First-principles data

(101)-oriented alpha-cristobalite SiO<sub>2</sub> with 4.9 Q3 Si-OH surface sites per nm², band of the O-H stretch of OH bonded to Si (one mode per cell) at the reacting site after the step O-H* + MoCl5 → O-MoCl4* + HCl, cell area 1.6 nm² | r2SCAN+rVV10 (remark: such values missed their lab check in r2SCAN+rVV10; the product may have lower forms) | harmonic wavenumber: 3815 cm-1 | anharmonic wavenumber (Morse estimate): 3629 cm-1 | harmonic wavenumber with D in place of H: 2778 cm-1